First-principles data

When the reaction GeH4 → GeH3* + H* on amorphous Al2O3 with 7.2 OH per nm² (1.11 nm² cell, gas at 10 Pa) is calculated with transition-state theory on HSE06-D3(BJ)//r2SCAN+rVV10 (remark: r2SCAN+rVV10 missed its lab check on sticking probabilities; includes a surface proton's move; one patch of a glass that a learned potential made; the product can fall back, so it assumes a further step that takes 1 s; the slab has a lower form; with estimated vibrations), the log10 of the net rate per site in s⁻¹, ignoring competing reactions (150 °C) is -20.8, the log10 of the net rate per site in s⁻¹, ignoring competing reactions (250 °C) is -19.0, the log10 of the net rate per site in s⁻¹, ignoring competing reactions (350 °C) is -17.8 and the log10 of the net rate per site in s⁻¹, ignoring competing reactions (450 °C) is -16.9.
We ran transition-state theory on HSE06-D3(BJ)//r2SCAN+rVV10 on the reaction O-[C3H9Si]* + HfCl4 → O-HfCl3* + [C3H9Si]Cl at a full inhibitor layer of (dimethylamino)trimethylsilane (bound by SiMe3(NMe2) + H* → SiC3H9* + C2H7N; 2.0 per nm²), less one molecule per cell, on β-Si3N4(0001) surface terminated with 6.0 OH nm⁻² and 6.0 NH nm⁻² (surface cell area 1.50 nm², p = 10 Pa) (remark: not checked against measurements; the slab has a lower form; with estimated vibrations) and found that its log10 of the net rate per site in s⁻¹, ignoring competing reactions (150 °C) is -28.0, its log10 of the net rate per site in s⁻¹, ignoring competing reactions (250 °C) is -20.1 and its log10 of the net rate per site in s⁻¹, ignoring competing reactions (350 °C) is -14.8.
We ran transition-state theory on optB88-vdW//r2SCAN+rVV10 on the reaction Hthd → thd* + H* (by O-H scission, opening one of the surface's Si-O bonds; Hthd = 2,2,6,6-tetramethyl-3,5-heptanedione (enol)) on amorphous SiO2 with 4.1 OH per nm² (1.45 nm² cell, gas at 10 Pa) (remark: r2SCAN+rVV10 missed its lab check on sticking probabilities; one patch of a glass that a learned potential made; the product can fall back, so it assumes a further step that takes 1 s; the slab has a lower form; with estimated vibrations) and found that its log10 of the net rate per site in s⁻¹, ignoring competing reactions (150 °C) is -9.1, its log10 of the net rate per site in s⁻¹, ignoring competing reactions (250 °C) is -8.4, its log10 of the net rate per site in s⁻¹, ignoring competing reactions (350 °C) is -9.5 and its log10 of the net rate per site in s⁻¹, ignoring competing reactions (450 °C) is -10.3.
We ran transition-state theory on optB88-vdW//r2SCAN+rVV10 on the reaction nPrCOOH → C4H7O2* + H* (by C-H scission; nPrCOOH = butanoic acid) on pristine Ru(0001) (surface cell area 1.01 nm², p = 10 Pa) (remark: r2SCAN+rVV10 missed its lab check on sticking probabilities; assumes that the H is carried off) and found that its log10 of the net rate per site in s⁻¹, ignoring competing reactions (150 °C) is 4.4, its log10 of the net rate per site in s⁻¹, ignoring competing reactions (250 °C) is 4.4, its log10 of the net rate per site in s⁻¹, ignoring competing reactions (350 °C) is 4.1 and its log10 of the net rate per site in s⁻¹, ignoring competing reactions (450 °C) is 3.6.
We ran transition-state theory on r2SCAN+rVV10 on the reaction Mo(C6H6)2 → C12H11Mo* + H* (by C-H scission) at a full inhibitor layer of acetylacetone (enol) (bound by Hacac → C5H7O2* + ½ H2; 3.3 per nm²), less one molecule per cell, on bare Mo(110) (1.54 nm² cell, gas at 10 Pa) (remark: not checked against measurements; a spectator ligand has slipped on or left its metal; a structure isn't fully relaxed; assumes that the H is carried off; from a constrained structure, not a true saddle; with estimated vibrations) and found that its log10 of the net rate per site in s⁻¹, ignoring competing reactions (150 °C) is -16.8, its log10 of the net rate per site in s⁻¹, ignoring competing reactions (250 °C) is -13.8 and its log10 of the net rate per site in s⁻¹, ignoring competing reactions (350 °C) is -11.7.
We ran transition-state theory on rev-vdW-DF2//r2SCAN+rVV10 on the reaction Mo(NtBu)2(NMe2)2 → Mo(NtBu)(NMe2)2* + NtBu* (Mo(NtBu)2(NMe2)2 = bis(tert-butylimido)bis(dimethylamido)molybdenum) on bare Cu(111) (1.48 nm² cell, gas at 10 Pa) (remark: this method missed its lab check on sticking probabilities; the product can fall back, so it assumes a further step that takes 1 s; with estimated vibrations) and found that its log10 of the net rate per site in s⁻¹, ignoring competing reactions (150 °C) is -4.4, its log10 of the net rate per site in s⁻¹, ignoring competing reactions (250 °C) is -4.5, its log10 of the net rate per site in s⁻¹, ignoring competing reactions (350 °C) is -5.7 and its log10 of the net rate per site in s⁻¹, ignoring competing reactions (450 °C) is -7.1.
When the reaction Hf(NEtMe)4 → HfC12H32N4(H)* (in which the surface's O-H bond parts, with what it took from the surface in brackets; Hf(NEtMe)4 = tetrakis(ethylmethylamido)hafnium) at a full inhibitor layer of trimethoxy(propyl)silane (bound by Si(nPr)(OMe)3 + H* → SiC5H13O2* + CH4O; 2.5 per nm²), less one molecule per cell, on a-HfO2 slab with 6.7 surface OH per nm² (surface cell area 1.19 nm², p = 10 Pa) is calculated with transition-state theory on ωB97M-V//r2SCAN+rVV10 (remark: not checked against measurements; crowded by its periodic images; one patch of a glass that a learned potential made; the product can fall back, so it assumes a further step that takes 1 s; with estimated vibrations), the log10 of the net rate per site in s⁻¹, ignoring competing reactions (150 °C) is -8.0, the log10 of the net rate per site in s⁻¹, ignoring competing reactions (250 °C) is -10.3 and the log10 of the net rate per site in s⁻¹, ignoring competing reactions (350 °C) is -11.9.
When the reaction [C4H9S]* + Mo(MeCp)(CO)2(NO) → [C4H9S]Mo(MeCp)(CO)(NO)* + CO (Mo(MeCp)(CO)2(NO) = dicarbonyl(methylcyclopentadienyl)(nitrosyl)molybdenum) at a full inhibitor layer of butanethiol (bound by BuSH → C4H9S* + ½ H2; 5.6 per nm²) on bare TiN(100) (1.78 nm² cell, gas at 10 Pa) is calculated with transition-state theory on optB88-vdW//r2SCAN+rVV10 (remark: not checked against measurements; from a constrained structure, not a true saddle; the final products' energy is unknown; the reference layer relaxed to a lower form; with estimated vibrations), the log10 of the net rate per site in s⁻¹, ignoring competing reactions (150 °C) is -49.4, the log10 of the net rate per site in s⁻¹, ignoring competing reactions (250 °C) is -40.6 and the log10 of the net rate per site in s⁻¹, ignoring competing reactions (350 °C) is -34.6.